GGA-PBEsol gives a neutral Si vacancy (site 1 of 2) in GeSi3O8 (space group C2/m) (36-atom cell) a mean outward shift of the defect site's first shell of neighbours of 0.126 Å and a largest shift of a host atom of 0.204 Å. LDA predicts that a neutral vacancy on the sodium sublattice (VNa) (site 1 of 2) in Na$_{2}$Zn$_{3}$Te$_{4}$ (space group P-43m, No. 215) (36 atoms per supercell) has a mean outward shift of the defect site's first shell of neighbours of -0.260 Å and a largest shift of a host atom of 0.260 Å.